DFT (r2SCAN) predicts that TiFeCoGa [F-43m] (on the lattice of TiFeCoAl) has a net moment of 0.00 μB/atom. r2SCAN+SOC gives BaRh2Zn3 [P6/mmm] a density of states within about 0.2 eV of the Fermi level of 0.242 states/eV per atom. hybrid DFT (HSE06) predicts that Sn6SiO8 [F-43m] (+3.38% shear strain between [110] and [001]) has a calculated smallest direct gap of 2.702 eV. RS-DDH+SOC gives MgLiCuSnS$_{4}$ [No. 82] (+3% biaxial strain in the (001) plane, other dimensions held) a calculated smallest direct gap of 2.311 eV.